DFT results

r²SCAN+rVV10 gives Ce-doped monoclinic HfO2 (P21/c) with 6.25% of cation sites substituted (in-plane lattice fixed to the polar phase's (001) plane at 0% biaxial strain, most stable orientation of this phase, one Hf30Ce2O64 special quasirandom structure) (remark: not checked against measurements) a mean static permittivity (at fixed strain) of 18.2, a static permittivity normal to the film (at fixed strain, with its long axis along the film's normal and its twofold axis in the film's plane) of 15.5, a mean optical permittivity of 4.74, a lowest principal static permittivity (at fixed strain) of 15.2, a middle principal static permittivity (at fixed strain) of 19.3 and a highest principal static permittivity (at fixed strain) of 20.2. r²SCAN+rVV10 gives single Ti atom on freestanding pristine monolayer PtS2 in the 1T phase (remark: this method missed its lab check; may not be converged) an energy relative to the free atom (at the transition state for passing through) of -3.71 eV and an energy relative to bulk Ti (at the transition state for passing through) of 1.16 eV. DD-r²SCAN gives interstitial C next to interstitial C in C (Fd-3m) (in its lowest form at each charge) a transition level above valence band (0/-1) of 4.88 eV, a pressure coefficient of the transition level's height above the valence band (0/-1) of 11 meV/GPa and a pressure coefficient of the transition level's depth below the conduction band (0/-1) of -6 meV/GPa. RPBE//rev-vdW-DF2 predicts that cyclo-CH(SiI2)CHCHCHCH/Ti5Si3(0001) (Si/Ti termination) (remark: the same calculation in rev-vdW-DF2 missed its lab check; the surface itself rearranges; its magnetic state may differ from rev-vdW-DF2's; the program warned about an electronic state) has a formation energy (against HI(g), SiH4(g), CH4(g) and H2(g)) of 4.11 eV. scalar-relativistic ωB97M-V predicts that a pair of neutral In and Ir atoms in vacuum (lowest state found, classical two-body scattering using the repulsive portion of V(R), COM collision energy) (remark: not checked against measurements) has a momentum-transfer cross section (at 100 eV) of 5.55 Å², a momentum-transfer cross section (at 300 eV) of 3.64 Å², a momentum-transfer cross section (at 1000 eV) of 2.10 Å² and a momentum-transfer cross section (at 3000 eV) of 1.19 Å². DD-r²SCAN predicts that Ni on Ga's site in β-Ga2O3 (C2/m) (on the Ga site with 6 O neighbours at a mean 2.00 Å, net spin 0 μB at charge +1 and 1 μB at charge 0) (remark: a lower electronic state was found; such values missed their lab check) has an emission width at 0 K (electron capture at charge +1) of 0.56 eV. LAK on r²SCAN geometries predicts that an O atom (bonded to 1 Ga and 2 Zn; 3.86 Å from the defect) at an O vacancy holding two H (charge +2; as one H on metal and a hydroxyl; the missing O was bonded to 2 In and 1 Ga; nearest metals Ga at 1.7 Å, In at 2.0 Å, In at 2.4 Å, Ga at 3.3 Å and Zn at 3.8 Å) in amorphous InGaZnO4 of low density (4.75 g/cm³) (remark: such values missed their lab check; a learned potential made the glass) has a quadrupole coupling C_Q of ¹⁷O of 5.07 MHz. harmonic transition-state theory on r²SCAN+rVV10//rev-vdW-DF2 predicts that the transfer of (CH3)3CN from adsorbed Mo((CH3)3CN) onto the Si-terminated Mo5Si3(110) surface leaving Mo as an adatom (remark: the same calculation in rev-vdW-DF2 missed its lab check on barriers; the saddle has no imaginary mode on a rigid slab) has a log10 of the forward rate constant in s⁻¹ (200 °C) of -4.7, a log10 of the forward rate constant in s⁻¹ (300 °C) of -1.7, a log10 of the forward rate constant in s⁻¹ (400 °C) of 0.4 and a log10 of the backward rate constant in s⁻¹ (300 °C, per site at unit coverages) of 2.5. scalar-relativistic LDA predicts that a pair of neutral N and V atoms in vacuum (lowest potential curve found, separated-atom asymptote set to zero) (remark: not checked against measurements) has an interaction energy (1.4 Å apart) of -6.222 eV. HSE06 (partly with r²SCAN force constants) + T-matrix and Boltzmann transport gives Li_In in bixbyite indium sesquioxide (In position of site symmetry C2, defect charge -2, defect density 1E20/cm³, electron-phonon scattering not included) (remark: the same calculation in r2SCAN missed its lab check on dopants that give free carriers; the defect's scattering is probably a little low; the change in the bonds probably reaches beyond the atoms calculated; rough, as an atom is too loosely held to be harmonic) a mean phonon-defect scattering rate (0.5 THz) of 0.16 ns⁻¹, a mean phonon-defect scattering rate (1 THz) of 2.7 ns⁻¹, a mean phonon-defect scattering rate (1.5 THz) of 16 ns⁻¹, a mean phonon-defect scattering rate (2 THz) of 51 ns⁻¹, a mean phonon-defect scattering rate (3 THz) of 62 ns⁻¹ and a mean phonon-defect scattering rate (4 THz) of 89 ns⁻¹. r²SCAN-D4//ωB97X-D3(BJ) predicts that the gas-phase dissociative ionization e⁻ + Co(CO)2(NO)(N2) → Co(CO)2(N2)⁺ + NO + 2 e⁻ (remark: not checked against measurements) has a thermochemical threshold energy at 0 K of 9.92 eV. PBE0-D3(BJ)/SMD//B3LYP-D4 with 12 explicit outer waters predicts that the aqueous half-reaction [Co(OH)3(H2O)3] + e⁻ ⇌ [Co(OH)3(H2O)2]⁻ + H2O (remark: the method's mean absolute error on like measurements is 0.19 V) has a standard reduction potential vs SHE of 1.20 V. r²SCAN predicts that vacancy-assisted diffusion of substitutional fluorine on oxygen sites in theta-aluminium oxide (path: the lowest for long-range travel along one line, charge +3) (remark: the pair may not be bound; a rival form or path lies close; not checked against measurements) has a migration volume (positive if pressure raises the barrier) of 1.6 Å³, a slope of the migration barrier with tensile biaxial strain in the (001) plane of -18 meV/% and a slope of the migration barrier with tensile strain under uniaxial stress along [100] of 106 meV/%. rev-vdW-DF2//r²SCAN+rVV10 gives adsorbed SO2 on amorphous HfO2 at an OH coverage of 6.7 groups per nm² (0.84 intact molecules per nm²) (remark: not checked against measurements; distant slab atoms move, so it may depend on the cell's size; one small patch, and a learned potential made the glass) an adsorption energy (negative if bound) of -0.87 eV. optB88-vdW//rev-vdW-DF2 predicts that SiH4 adsorbed on Si-terminated TiSi2(111) (Strukturbericht C54) (remark: the same calculation in rev-vdW-DF2 missed its lab check; a pose with a barely broken bond is lower; some starts fell apart, so it may be short-lived) has an adsorption energy (negative if bound) of -0.25 eV. transition-state theory on optB88-vdW//r²SCAN+rVV10 gives HfI4 adsorbed on a full inhibitor layer of (dimethylamino)trimethylsilane (bound by SiMe3(NMe2) → SiC5H14N* + ½ H2; 1.9 per nm²), less one molecule per cell, on Ru (0001), bare (1.57 nm² of surface per supercell) (remark: not checked against measurements; with estimated vibrations) a Arrhenius activation energy of molecular desorption (250 °C) of 4.22 eV, a log10 of the rate constant of molecular desorption in s⁻¹ (150 °C) of -31.7, a log10 of the rate constant of molecular desorption in s⁻¹ (250 °C) of -22.1 and a log10 of the rate constant of molecular desorption in s⁻¹ (350 °C) of -15.6. transition-state theory on rev-vdW-DF2//r²SCAN+rVV10 predicts that the reaction [C4H9S]* + Ru(chd)(CO)3 → [C4H9S]Ru(chd)(CO)2* + CO (Ru(chd)(CO)3 = tricarbonyl(1,3-cyclohexadiene)ruthenium) at a full inhibitor layer of butanethiol (bound by BuSH → C4H9S* + ½ H2; 5.6 per nm²) on clean (100)-oriented TiN surface (A = 1.78 nm², P = 10 Pa) (remark: not checked against measurements; from a constrained structure, not a true saddle; its electronic state is in doubt; the final products' energy is unknown; the reference layer relaxed to a lower form; with estimated vibrations) has a log10 of the net rate per site in s⁻¹, ignoring competing reactions (150 °C) of -69.7, a log10 of the net rate per site in s⁻¹, ignoring competing reactions (250 °C) of -56.9 and a log10 of the net rate per site in s⁻¹, ignoring competing reactions (350 °C) of -48.2. HSE06 gives PdAl2 (Fm-3m) (remark: not checked against measurements) a ballistic conductance per area (across the (001) plane) of 0.969 ×10¹⁵ S/m², a ballistic conductance per area (across the (110) plane) of 0.930 ×10¹⁵ S/m², a ballistic conductance per area (across the (111) plane) of 0.983 ×10¹⁵ S/m² and a ballistic conductance per area (mean over all planes) of 0.961 ×10¹⁵ S/m². rev-vdW-DF2//r²SCAN+rVV10 predicts that the reaction HfCl4 → HfCl3* + Cl* at a full inhibitor layer of tris(dimethylamino)(methyl)silane (bound by SiMe(NMe2)3 → SiC5H15N2* + C2H6N*; 1.3 per nm²) on W (110), bare (1.48 nm² of surface per supercell) (remark: not checked against measurements; a product has no bond to the surface, and might desorb; other bonds change too; the inhibitors move aside, over an unknown barrier) has a reaction energy (from the separated reactants to the adsorbed products) of -1.32 eV. r²SCAN on r²SCAN+rVV10 geometries predicts that an N atom (in N2O; bonded to N, and to C of the surface; accepting an H bond from O) of reacted N2O (turned into CH3N2O (with CH3 from the slab, on Si)) on α-cristobalite SiO2(101) surface with 2.4 OSi(CH3)3 and 2.4 OH groups per nm² (adsorbate coverage of 0.61 per nm²) (remark: one of several forms of this termination; other products may be lower; less sure, as electrons probably drifted into a level that the hole pulls down) has a Bader charge of N (with the core hole, counting its charge) of -0.69 e and an adsorbate's gain of Bader electrons with the core hole (which overstates the charge transfer) of 0.45. scalar-relativistic r²SCAN predicts that a pair of neutral F and Ca atoms in vacuum (lowest electronic state identified) has an energy of the next electron configuration found above the lowest (0.7 Å apart) of 0.54 eV, an energy of the next electron configuration found above the lowest (0.8 Å apart) of 0.55 eV, an energy of the next electron configuration found above the lowest (0.9 Å apart) of 0.68 eV and an energy of the next electron configuration found above the lowest (1 Å apart) of 0.88 eV. HSE06 gives orthorhombic B4NiSc (Pbam) (relaxed using the r2SCAN functional, c the shortest axis and b the longest) a product ρλ of resistivity and mean free path (constant mean free path, along a) of 20.0 ×10⁻¹⁶ Ω m², a product ρλ of resistivity and mean free path (constant mean free path, along b) of 33.8 ×10⁻¹⁶ Ω m², a product ρλ of resistivity and mean free path (constant mean free path, along c) of 11.9 ×10⁻¹⁶ Ω m² and a product ρλ of resistivity and mean free path (constant mean free path, from the conductivity's mean over directions) of 18.3 ×10⁻¹⁶ Ω m². r²SCAN gives interstitial Si in 4H-SiC (P63mc) (in its lowest form at each charge) (remark: one charge would lose its carrier to a band; not checked against measurements) a transition level above valence band (0/-2) of 2.72 eV, a pressure coefficient of the transition level's height above the valence band (0/-2) of 19 meV/GPa and a pressure coefficient of the transition level's depth below the conduction band (0/-2) of -16 meV/GPa. r²SCAN predicts that an O atom (bonded to 1 In, 1 Ga and 1 Zn; 1.53 Å from the defect) at an O vacancy (charge +2; the missing O was bonded to 1 In and 3 Zn; nearest metals Zn at 2.2 Å, In at 2.4 Å, Zn at 2.8 Å, Ga at 3.0 Å and Zn at 3.0 Å) in amorphous In-Ga-Zn oxide (In:Ga:Zn = 1:3:6) (remark: such values missed their lab check; a learned potential made the glass) has a quadrupole coupling C_Q of ¹⁷O of 4.68 MHz and a field-gradient asymmetry η of 0.63. HISS gives the N dopant at the O site of amorphous In-Ga-O with cation ratio In:Ga = 2:1 (at an O site originally bonded to Ga at 1.85 Å, In at 2.17 Å, In at 2.18 Å, Ga at 2.23 Å, Fermi level at the conduction band minimum, against ½N2 and ½O2) (remark: a learned potential made the glass; not checked against measurements, and a related check on crystals missed; one site in one model) a formation energy (charge +1) of 5.84 eV and a formation energy (charge -1) of 3.73 eV. HSE06 predicts that wurtzite AlN with B on 12.5% of the cation sites (stress-free, one quasi-random Al42B6N48 cell, single domain) (remark: the same calculation in r2SCAN+rVV10 missed its lab check) has a piezoelectric constant d33 of 4.4 pm/V, a piezoelectric constant d31 of -1.8 pm/V, a piezoelectric constant d15 of -1.6 pm/V and a piezoelectric constant d33,f of a clamped film (along c) of 3.34 pm/V. r²SCAN+rVV10 gives polar orthorhombic (Pca21) ZrO2 with Mg on 3.12% of the cation sites and compensating vacancies on 1.56% of the O sites (single-domain (111) epitaxial film at 0% in-plane biaxial strain, single Zr31MgO63 SQS, 1 ∥ long axis, 3 ∥ polarization defined relative to the fluorite phase) (remark: not checked against measurements) a piezoelectric constant e33 of -1.50 C/m², a piezoelectric constant e31 of -1.53 C/m², a piezoelectric constant e32 of -1.83 C/m², a piezoelectric constant e15 of -0.25 C/m² and a piezoelectric constant e24 of 0.71 C/m². ωB97M-V//r²SCAN+rVV10 with a CCSD(T) cluster correction predicts that the etch step (*N)2Si(OH)2 + H2O(g) → (*N)Si(OH)3 + *NH (H2O breaking the Si-N back bond; once the site has reacted with 1 H2O; the site also has a dative bond to *NH2) on β-Si3N4(0001) with 6.0 NH2 and 6.0 NH per nm² (1.50 nm² cell) (remark: r2SCAN+rVV10 missed its lab check on barriers; a higher saddle may lie on the way; a lower path may exist; other bonds change too) has a reverse barrier of 2.16 eV. harmonic transition-state theory on RPBE//rev-vdW-DF2 predicts that the reaction MoCp(CO)2(NO)* → MoCp(CO)2* + NO* on Mo(110) precovered with 1.7 (Cp) per nm² (slab area 1.75 × 10⁻¹⁴ cm² per cell) (remark: the barrier may be too high, as the path starts above the reactants' lowest state; may be too fast, as any rise to the separated fragments isn't counted) has a log10 of the reaction probability per collision from the gas (300 °C, if the layer doesn't block it) of 0.0. rev-vdW-DF2 predicts that the reaction Ru(acac)2(CO)2* → Ru(acac)2(CO)* + CO* on Ru/Si-terminated CsCl-type RuSi(110) (acac: acetylacetonate) (remark: this method missed its lab check) has an activation barrier from the adsorbed reactant of 0.32 eV and an energy of the transition state relative to the gas-phase reactant of -0.67 eV. ωB97M-V//ωB97X-D3(BJ) gives gaseous FeI2(CO)3 (name: tricarbonyldiiodoiron) a Fe 3d share of the extra electron's orbital in the relaxed anion of 70 %, a I 5p share of the extra electron's orbital in the relaxed anion of 17 %, a C 2p share of the extra electron's orbital in the relaxed anion of 4 % and a root-mean-square radius of the extra electron's orbital in the relaxed anion of 1.6 Å. HSE06 (partly with r²SCAN force constants) + T-matrix and Boltzmann transport gives N_O in zincite (zinc(II) oxide) (charge state -1, free-carrier scattering neglected, defect concentration 1 × 10²⁰ cm⁻³) (remark: the same calculation in r2SCAN missed its lab check on dopants that give free carriers; the defect's scattering is probably a little low) a lattice thermal conductivity at 300 K (perpendicular to c) of 50.7 W/(m K) and a lattice thermal conductivity at 300 K (along c) of 51.9 W/(m K).